DFT results

CuYBaSe$_{3}$ (P2$_{1}$/m); r2SCAN; volume 27.2 Å³/atom
Al3Cr4TiO12 (R3); r2SCAN; volume 9.3 Å³/atom
CuW$_{3}$Zr$_{9}$C$_{11}$ (Amm2), nonmagnetic calculation; r2SCAN; volume 12.6 Å³/atom
Mg$_{3}$B$_{2}$N$_{4}$ (I2$_{1}$3); HSE06; volume 12.6 Å³/atom